DFT results

compound	case	theory	remark	result
α-cristobalite SiO2(101) with 4.9 single silanols per nm²	reaction O-SiH3* + H → O-SiH2* + H2 (hydrogen abstraction by a radical; following O-H* + SiH3(NiPr2) → O-SiH3* + HNiPr2; the grafted Si is bonded to one O of the surface), 1.63 nm² cell	HSE06-D3(BJ)//r2SCAN+rVV10	not checked against measurements	reaction energy (from the separated reactants to the separated products) -0.51 eV; reaction energy (from the separated reactants to the adsorbed products, before desorption) -0.60 eV; desorption energy of the gaseous product 0.09 eV
reaction Mo((CH3)3CN)2Cl2* → Mo(CH3C(CH2)(CH3)N)((CH3)3CN)Cl2* + H* on Mo(110) precovered with 6.8 N per nm²	cell cross-section 1.75 nm^2	r2SCAN+rVV10//rev-vdW-DF2	this method puts whole depositions too far uphill; the surface itself rearranges; the layer rearranges into a higher form than its reference, and a lower one may exist; it may split as it lands	reaction energy (each species adsorbed separately) -0.28 eV
TiN(100) (clean surface)	reaction MoCl5 → MoCl5* (between the inhibitors) at a full inhibitor layer of methanethiol (bound by MeSH → CH3S* + ½ H2; 6.2 per nm²), simulation cell cross-section 1.78 nm²	optB88-vdW//r2SCAN+rVV10	not checked against measurements	reaction energy (from the separated reactants to the adsorbed products) -2.11 eV
the reaction Al(CH3CH(CH2)CH3)2(Cp)* → Al(CH3CH(CH2)CH3)2* + (Cp)* on Al/Rh-terminated RhAl(110)	-	rev-vdW-DF2	this method puts whole depositions too far uphill	reaction energy (each species adsorbed separately) -0.31 eV
the reaction NH2* + O* → NH* + OH* on Ni(111)	-	rev-vdW-DF2	not checked against measurements	reaction energy (each species adsorbed separately) -0.16 eV
dissociation of adsorbed CH2N into adsorbed HCN and H on Cu(111)	-	optB88-vdW//rev-vdW-DF2	not checked against measurements	reaction energy (each species adsorbed separately) 0.57 eV
bare W(110)	reaction MoCl4* → MoCl3* + Cl* (further dissociation; following MoCl5 → MoCl4* + Cl*; the grafted Mo is bonded to four W of the surface), 1.13 nm² cell	rev-vdW-DF2//r2SCAN+rVV10	not checked against measurements	reaction energy (to the product, at the best site found) -0.12 eV
otherwise clean Ge(001)-2×1	reaction SiCl2* → SiCl* + Cl* (decomposition of an adsorbed fragment; the group's Cl moves to a surface Ge atom that is bonded to its site) bridging neighbouring atoms of two dimers in one row (Ge and Ge), 2.56 nm² cell	r2SCAN+rVV10	not checked against measurements	reaction energy 0.02 eV